## baddeleyite-type HfO<sub>2</sub>, Fe in an interstitial position, charge 0, spin 1, about C1 symmetry, nucleus: O with 4 Hf at 2.16 to 2.32 Å and 1 Fe at 2.41 Å, 2.41 Å from the atom with the most spin
DD-PBE0 on HSE06 geometries results
remark: the sign means little, as η is near 1
¹⁷O quadrupolar coupling constant C<sub>Q</sub>: 0.76 MHz

## alpha-quartz SiO<sub>2</sub>, defect pair of F in an interstitial position and As replacing Si, charge +1, spin 1/2, about C1 symmetry, nucleus: O with 2 Si at 1.59 to 1.61 Å, 4.11 Å from the atom with the most spin
r2SCAN on HSE06 geometries results
¹⁷O quadrupolar coupling constant C<sub>Q</sub>: -4.87 MHz
Voronoi spin population of the atom: 0.017 electrons